Simulation summary

At the LDA level, MgP2 in I4_122, No. 98 (at the lattice parameters of MgAs2) shows a computed Eg of 0.9 eV. At the rev-vdW-DF2 level, CdGe2As2 in R-3m shows a DOS within ~0.2 eV of EF of 0.267 states/eV per atom. At the PBEsol level, CuGaW2O6 in R3, No. 146 ((0001) plane strained biaxially by +1.6%) (remark: without LO-TO splitting) shows an ω_max(Γ) of 628 cm^-1. At the EAM (force field) level, Ti2AgCuAl2 in P-6m2, No. 187 (remark: doubtful: it relaxed to a cell whose proportions differ from the given one's by over 8%) shows an elastic stiffness constant C44 of 10.78 GPa, a Voigt-Reuss-Hill Poisson ratio ν_VRH of 0.389, a vL (polycrystal) of 4.694 km/s, a transverse elastic wave velocity in the polycrystal of 2.005 km/s and a Debye temperature (elastic) of 261.7 K. At the PBEsol level, HfZr3V4Sn4 in Amm2 shows a volume per atom of 19 Å^3/atom. According to SG4, NaAuZn2Sn in I4mm, No. 107 (at the lattice parameters of SrAuZn2Sn) has a DOS within ~0.2 eV of EF of 0.392 states/eV per atom. According to GFN1-xTB (tight binding), silicon carbide in Imm2, No. 44 has a min. optical phonon freq. at Γ (imag. as negative) of 294.1 cm^-1. According to r2SCAN, NaCaLaBr6 in P3, No. 143 (remark: without LO-TO splitting) has an ω_max(Γ) of 149 cm^-1. At the HSE06 level, L12 MnNi3 in Pm-3m, No. 221 (ε_biax = +1.6% in the (001) plane, all other strains zero) shows a min. optical phonon freq. at Γ (imag. as negative) of 191.4 cm^-1. According to GFN1-xTB (tight binding), In4PAs3 in P-4m2, No. 115 has a volume per atom of 28 Å^3/atom. According to r2SCAN, Li3H3As2 in Pm, No. 6 has a mh* (harmonic average over directions) of 0.631 m_e. At the vdW-DF-cx level, TlCdFBr2 in P2_1/m, No. 11 ((001) plane strained biaxially by +1%) shows a volume per atom of 27 Å^3/atom.